Calculated properties

According to PET-OMat-S (machine-learned potential), the Au-Sn compound Au6Sn5 in C2/c (biaxially strained by -0.75% in the (001) plane) has a volume of 23 Å³/atom.

At the DFT-PBEsol level, Al4P3Sb in P-4m2 shows a volume of 22 Å³/atom.

According to DFT-PBEsol, MoRh4Cu in I422 has a volume of 14 Å³/atom.

According to DFT (r2SCAN), PdAgSb4 in P4/mmm has a volume of 25 Å³/atom.

According to vdW-DF3-opt1, chromium cobalt telluride (CrCoTe) in Cmcm (at 4 GPa) has a volume of 17 Å³/atom.

At the DFT (r2SCAN) level, Co6SiGe3 in Cm (uniaxially strained by -1.2% along [001]) shows a volume of 12 Å³/atom.

At the DFT (r2SCAN) level, nickel selenide (Ni3Se) in Cmcm (remark: doubtful: it relaxed to a cell whose proportions differ from the given one's by over 8%) shows a volume of 12 Å³/atom.

At the PET-OMAD-S+D3(BJ) (machine-learned potential) level, Tl4SnSe8 in R3m (-1.5% uniaxial strain along [0001]) shows a volume of 27 Å³/atom.

According to MACE-MPA-0 (machine-learned potential), MgCdSSe in R3m (uniaxially strained by +1.5% along [0001]) has a volume of 27 Å³/atom.

According to rev-vdW-DF2, PtN2O2 in R-3m has a volume of 14 Å³/atom.

At the DFT-PBEsol level, SnCd2S2Se in I4mm (+1.5% biaxial strain in the (110) plane) shows a volume of 22 Å³/atom.

At the DFT-PBEsol level, GaAlN2 in Cm (-0.75% biaxial strain in the (100) plane) shows a volume of 11 Å³/atom.

At the DFT (r2SCAN) level, Pb7STe6 in R-3m shows a volume of 34 Å³/atom.

At the DFT (LDA) level, ZrAuAg in I4mm shows a volume of 18 Å³/atom.

At the GFN1-xTB (tight binding) level, 4H-GeC in P63mc (uniaxially strained by -1.5% along [0001]) shows a volume of 12 Å³/atom.

At the DFT (r2SCAN) level, the Mg-Ni-Sn compound MgNi5Sn in P4/mmm shows a volume of 13 Å³/atom.

At the DFT-PBEsol level, CaSO3 in P21/c shows a volume of 13 Å³/atom.

At the DFT (r2SCAN) level, Al5PSb4 in I-4 shows a volume of 27 Å³/atom.

According to DFT-PBEsol, Ga2TaPO8 in Cmmm (at 6 GPa) has a volume of 9 Å³/atom.

At the DFT-PBEsol level, cesium lithium silver fluoride (CsLiAgF6) in P-31c shows a volume of 18 Å³/atom.

According to DFT (r2SCAN), In4Al3P4Bi3 in R3m has a volume of 28 Å³/atom.

According to MACE-MPA-0 (machine-learned potential), Hf3Mo2C2N3 in R3m has a volume of 11 Å³/atom.

According to DFT (r2SCAN), Mg3Ga3Si2SbO14 in P321 has a volume of 11 Å³/atom.

According to DFT (r2SCAN), the Ti-Mo-Co-Al compound Ti3MoCoAl5 in P4mm has a volume of 15 Å³/atom.

According to DFT-PBEsol, barium ruthenium germanide (BaRu2Ge2) in Fddd (at 1.5 GPa) has a volume of 21 Å³/atom.

According to PET-MAD-S 1.6 (machine-learned potential), Ag3GeS4 in Pmn21 (uniaxially strained by +1% along [001]) has a volume of 22 Å³/atom.

At the DFT-PBEsol level, BaAu2Pb2 in P21/m shows a volume of 28 Å³/atom.

According to EAM (force field), the Ni-Al compound Ni7Al2 in P-3m1 has a volume of 12 Å³/atom.

According to hybrid DFT (HSE06), BeGeN2 in I-42d has a volume of 9 Å³/atom.

At the rVV10 level, Sn2SSe in R3m shows a volume of 29 Å³/atom.

At the DFT (LDA) level, the Ti-Ni-Al compound TiNiAl6 in C2/m (at 5 GPa) shows a volume of 14 Å³/atom.

At the LDA+U level, H4PdO2I2 in Pmna (at 2.5 GPa) shows a volume of 14 Å³/atom.